DFT results

Task: estimate the r2SCAN+rVV10 result for H2S adsorbed on bare Al(111) (coverage 0.91 per nm², intact).
Answer: shortest bond from adsorbate S to surface Al 2.75 Å and largest change in S-H bond length on adsorption 0.007 Å

Q: What does r2SCAN+rVV10 give for H₂S on unpassivated amorphous Al₂O₃ (associative (non-dissociative) adsorption at 0.90 nm⁻²) (remark: one small patch, and a learned potential made the glass; at best metastable, as a reacted form is lower in r2SCAN+rVV10)?
A: The shortest bond from adsorbate S to surface Al is 2.48 Å, the shortest hydrogen bond (S-H···O, from the adsorbate's H to the acceptor) is 2.24 Å and the largest change in S-H bond length on adsorption is 0.017 Å.